DFT results

Calculations on Ag at the Fe position (Ag_Fe) in naquite (iron monosilicide) (1 in 32) with r²SCAN+rVV10 (remark: doubtful: the moment doesn't fit the electron count, so bands are partly filled on this k-mesh) yield a calculated E_LUMO − E_HOMO of 0.000 eV.

Calculations on a neutral vacant Ga site (Va_Ga) (next to 2 As, 1 P and 1 Sb) in Ga4P2AsSb in Pm, #6 (32-atom cell) with DFT (LDA) yield a calculated E_LUMO − E_HOMO of 0.000 eV.

Calculations on a neutral In self-interstitial (In_i) in MgInBi in F-43m, #216 (24-atom cell) with DFT-HSE06 yield a calculated E_LUMO − E_HOMO of 0.000 eV.

Calculations on Ba at the W position (Ba_W) (5-fold site) in triclinic La2W2O9 (1 in 4) with DFT-HSE06 yield a calculated E_LUMO − E_HOMO of 2.567 eV, a net spin magnetisation per cell of 3.999 Bohr magnetons and a highest spin magnetic moment among all atomic sites of 0.731 Bohr magnetons.

With TM, we obtain for Si at the Se position (Si_Se) in stannite CZTSe (1 in 16) a calculated E_LUMO − E_HOMO of 0.000 eV.

Calculations on Cu substituting for Ca in scheelite-type CaMoO4 in I41/a (1 in 4) with DFT-HSE06 yield a calculated E_LUMO − E_HOMO of 3.363 eV, a net spin magnetisation per cell of 1 Bohr magnetons and a highest spin magnetic moment among all atomic sites of 0.781 Bohr magnetons.

With DFT-HSE06, we obtain for F at the O position (F_O) (1-fold site) in SrCaS2O8 in P-3m1, #164 (1 in 24) a calculated E_LUMO − E_HOMO of 2.859 eV, a net spin magnetisation per cell of 1 Bohr magnetons and a highest spin magnetic moment among all atomic sites of 0.232 Bohr magnetons.

With vdW-DF2, we obtain for a neutral vacant In site (Va_In) (site 2 of 5) in In5Ga2P4As3 in Cm, #8 (42-atom cell) a calculated E_LUMO − E_HOMO of 0.000 eV.

With DFT-HSE06, we obtain for Mn at the Sc position (Mn_Sc) (site 2 of 2) in Y3ScO6 in R-3, #148 (1 in 4) a calculated E_LUMO − E_HOMO of 3.379 eV, a net spin magnetisation per cell of 2 Bohr magnetons and a highest spin magnetic moment among all atomic sites of 1.972 Bohr magnetons.

Calculations on Pt5S4Se5Te in P3m1, #156 with GFN1-xTB (tight binding) yield a calculated E_LUMO − E_HOMO of 0.000 eV.

With DFT (LDA), we obtain for LiBa2CuP2 in P-6m2, #187 a calculated E_LUMO − E_HOMO of 0.161 eV.

With DFT (LDA), we obtain for neutral In on the Ga site (In_Ga) (site 1 of 3) in In4Ga3AlAs8 in Pm, #6 (32-atom cell) a calculated E_LUMO − E_HOMO of 0.000 eV.

Calculations on Pb at the Ge position (Pb_Ge) in Cu2CdGeSe2Te2 in C2, #5 (1 in 4) with PBE0 yield a calculated E_LUMO − E_HOMO of 0.986 eV.

With DFT (LDA), we obtain for a neutral Mg-on-Pd antisite in MgPdCuO4 in Imma (28-atom cell) (remark: doubtful: the moment doesn't fit the electron count, so bands are partly filled on this k-mesh) a calculated E_LUMO − E_HOMO of 0.000 eV.

Calculations on neutral S on the Te site (S_Te) in MoWS2Te2 in P-6m2, #187 (24-atom cell) with r²SCAN+rVV10 yield a calculated E_LUMO − E_HOMO of 0.000 eV.

With HSE06+D3(BJ), we obtain for Nb at the Hf position (Nb_Hf) (site 2 of 3) in Hf3ZrS7Se in Pm, #6 (1 in 6) a calculated E_LUMO − E_HOMO of 0.000 eV.